ScMnAlS4 in Imma, neutral Sc-on-Mn antisite, 28-atom cell
functional: SCAN+rVV10
remark: doubtful: the moment doesn't fit the electron count, so bands are partly filled on this k-mesh
M$_{tot}$ per cell: 4.801 μB
highest spin moment of any atom: 4.378 μB